Simulation summary

1. Sr2NbO4 (I4/mmm), +2% uniaxial strain along [110]: HSEsol density of states within about 0.2 eV of the Fermi level 0.268 states/eV per atom, energy relative to the unstrained cell 2.145 meV/atom, uniaxial stress, positive in tension 2.437 GPa
2. RhCu3 (Pmm2): DFT-HSE06 density of states within about 0.2 eV of the Fermi level 0.488 states/eV per atom
3. O8 Ti1 Zn6 (Fm$\bar{3}$m): DFT-PBEsol bulk modulus 160 GPa
4. AgZnGa6 (P4/mmm): vdW-DF3-opt1 (remark: doubtful: it includes the strain energy of another functional's geometry) formation energy 0.05 eV per atom
5. ordered In$_{0.25}$Al$_{0.75}$Sb (Pmm2), uniaxial strain ∥ [100]: +1.6%: DFT-r2SCAN longest distance from Al to its first shell of neighbours 2.706 Å, mean transverse strain -0.405 %
6. Al2 Pt1 Sr1 (R3m): DFT-r2SCAN density of states within about 0.2 eV of the Fermi level 0.477 states/eV per atom, mean Fermi velocity 5.583 10⁵ m/s, Drude plasma energy (mean over directions) 4.613 eV, Drude plasma energy (in the basal plane) 4.927 eV, Drude plasma energy (along c) 3.911 eV, resistivity times mean free path, ρλ (mean over directions) 16.02 10⁻¹⁶ Ω m²
7. Al9 Cu1 Mo2 (P312): vdW-DF-C09 calculated band gap 0.00 eV
8. Cu1 Rh2 Ta1 (Fm$\bar{3}$m): PBEsol+DMFT calculated band gap 0.00 eV